{"compound": "Heusler VCo2Al", "system": "(110) slab, 8.0 Å thick film", "method": "PET-OMat-S (machine-learned potential)", "surface energy [J/m²]": 2.19}
{"compound": "orthorhombic Na3AlGeSe", "space_group": "No. 46", "system": "(010) slab, 13.8 Å thick film", "method": "PET-OMat-S (machine-learned potential)", "surface energy [J/m²]": 0.23}
{"compound": "C54 TiSi2", "space_group": "Fddd", "system": "(010) surface, 10.2 Å film", "method": "PBEsol", "surface energy [J/m²]": 2.20}
{"compound": "NbW", "space_group": "Cmmm", "system": "(010) surface, 20.5 Å film", "method": "SevenNet-0 (machine-learned potential)", "surface energy [J/m²]": 2.64}
{"compound": "tetragonal TaWMo", "space_group": "No. 107", "system": "(110) slab, 9.0 Å thick film", "method": "PBE", "remark": "doubtful: it includes the strain energy of another functional's geometry", "surface energy [J/m²]": 3.10}
{"compound": "VTiTaC3", "space_group": "I4mm", "system": "(110) surface, 6.5 Å film", "method": "PBEsol", "surface energy [J/m²]": 1.62}
{"compound": "rhombohedral Nb4C3", "space_group": "No. 160", "system": "(11-20) slab, 6.2 Å thick film", "method": "MACE-MPA-0 (machine-learned potential)", "surface energy [J/m²]": 2.63}
{"compound": "monoclinic Sc3In2GaN6", "space_group": "No. 12", "system": "(010) slab, 14.4 Å thick film", "method": "r²SCAN", "surface energy [J/m²]": 2.15}
{"compound": "WMoC", "space_group": "R3m", "system": "(11-20) surface, 7.5 Å film", "method": "optB88-vdW", "remark": "doubtful: it includes the strain energy of another functional's geometry", "surface energy [J/m²]": 3.47}
{"compound": "orthorhombic TiNbO4", "space_group": "No. 65", "system": "(010) slab, 10.1 Å thick film", "method": "r²SCAN", "surface energy [J/m²]": 0.70}
{"compound": "PdNiSi2", "space_group": "Pmmn", "system": "(010) surface, 4.9 Å film", "method": "PET-OMat-S (machine-learned potential)", "surface energy [J/m²]": 1.25}
{"compound": "tetragonal palladium monosilicide (PdSi)", "space_group": "No. 129", "system": "(001) slab, 10.1 Å thick film", "method": "r²SCAN", "remark": "doubtful: it includes the strain energy of another functional's geometry", "surface energy [J/m²]": 1.06}